{"formula": "MgGeP2", "sg": "I-42d", "case": "light: 520, lifetime: 1, gap: HSE06, bands: semilocal", "measured": "MgGeP2 (sphalerite, F-43m): band gap = 2.0 eV", "xc": "HSE06, with r2SCAN's spin-orbit correction", "theoretical absorber band gap in the cell [eV]": 2.07}